Calculated properties

film of Zr3Sn on amorphous ZrO2 by r²SCAN (remark: a learned potential made the glass) => Φm,vac (separated metal slab) 3.38 eV, rigid work of separation 2.90 J/m2
R-3m Sr2NBr(10-14) on P63/mmc MoSe2(0001), fit 2 by r2SCAN+rVV10 with HSE06 band edges => valence-band offset (film minus the substrate) 0.483 eV, conduction-band offset (film minus the substrate) 1.96 eV
cubic GaN (111)B/rhombohedral B6As (0001) junction, coincidence cell 3 by r2SCAN+rVV10 with HSE06 band edges => valence-band offset (film minus the substrate) -0.462 eV, conduction-band offset (film minus the substrate) -0.850 eV
orthorhombic Ag2SO4 (001)/tetragonal Ba2ZrO4 (001) junction by r2SCAN+rVV10 with HSE06 band edges => valence-band offset (film minus the substrate) -0.433 eV, conduction-band offset (film minus the substrate) -1.88 eV
α-Nd2S3 (101)/cubic BaSnO3 (110) by r2SCAN+rVV10 => work of separation per unit area 1.23 J/m2, shortest interatomic distance across the interface 2.33 Å, interface dipole potential step ΔV -0.173 eV
tetragonal Ba3In2O6 (001)/orthorhombic Ba2ZnAs2 (010) by r2SCAN+rVV10 => work of separation per unit area 0.687 J/m2, shortest interatomic distance across the interface 2.58 Å, interface dipole potential step ΔV 0.0994 eV
Fm-3m HfC(100) on P21 Te2O5(001) by r2SCAN+rVV10 (remark: this method failed a lab check: work of separation) => work of separation per unit area 1.26 J/m2
β-BaO2H2 (10-1)/trigonal CaCd2Sb2 (0001) by r2SCAN+rVV10 => work of separation per unit area 0.719 J/m2, shortest interatomic distance across the interface 2.25 Å, interface dipole potential step ΔV -1.57 eV
Fm-3m Au(100) on Pnma NdScO3(101), fit 3 by r2SCAN+rVV10 => shortest interatomic distance across the interface 2.25 Å, interface dipole potential step ΔV 1.60 eV
D03 Fe3Si(210) slab by r²SCAN => surface energy σ 2.3 J/m2
triclinic HfZrO4 (101) [baddeleyite (-101)]/orthorhombic BeSiN2 (010) junction by r2SCAN+rVV10 with HSE06 band edges => valence-band offset (film minus the substrate) -1.37 eV, conduction-band offset (film minus the substrate) -2.51 eV
monoclinic TiS3 (001)/rhombohedral InF3 (01-12) by r2SCAN+rVV10 => work of separation per unit area 0.289 J/m2, shortest interatomic distance across the interface 2.95 Å, interface dipole potential step ΔV -0.530 eV
I41/amd TbPO4(100) on Fd-3m Ge(111) by r2SCAN+rVV10 with HSE06 band edges (remark: 4f levels left out) => valence-band offset (film minus the substrate) -4.15 eV, conduction-band offset (film minus the substrate) 3.08 eV
cubic Co2MnGa (110)/cubic Ge (110) by r2SCAN+rVV10 (remark: this method failed a lab check: work of separation) => work of separation per unit area 2.88 J/m2
Fm-3m Ag(111) on Fdd2 Au2O3(010) by r2SCAN+rVV10 => shortest interatomic distance across the interface 2.24 Å, interface dipole potential step ΔV -2.04 eV
Heusler Co2MnSn (110)/cubic C (110) by r2SCAN+rVV10 => shortest interatomic distance across the interface 1.88 Å
Ga on amorphous Al2O3 by r2SCAN with HSE06 band edges (remark: a learned potential made the glass; doubtful) => Schottky barrier to the valence band 4.38 eV
cubic NaBr (100)/delafossite CuCrO2 (1-102) by r2SCAN+rVV10 => work of separation per unit area 0.446 J/m2, shortest interatomic distance across the interface 2.74 Å, interface dipole potential step ΔV -0.486 eV
zinc-blende ZnTe (110)/monoclinic HfS3 (001) junction by r2SCAN+rVV10 with HSE06 band edges => valence-band offset (film minus the substrate) 1.20 eV, conduction-band offset (film minus the substrate) 1.30 eV
orthorhombic Sr2Nb2O7 (010)/pyrite-type PtAs2 (100) by r2SCAN+rVV10 => work of separation per unit area 0.372 J/m2, shortest interatomic distance across the interface 1.91 Å, interface dipole potential step ΔV -1.21 eV
FeB-type ZrGe by r²SCAN => cell volume per atom 19 Å3/atom
Fm-3m Pt(100) on Cm InGa3N4(010) [wurtzite (11-20)] by r2SCAN+rVV10 (remark: this method failed a lab check: work of separation) => work of separation per unit area 2.91 J/m2
L12 Ni3Si (100)/rock-salt MgO (100), coincidence cell 2 by r2SCAN+rVV10 (remark: this method failed a lab check: work of separation) => work of separation per unit area 1.12 J/m2
fcc Al (100)/tetragonal InGaSb2 (001) [zincblende (100)] by r2SCAN+rVV10 => shortest interatomic distance across the interface 2.67 Å, interface dipole potential step ΔV 0.0689 eV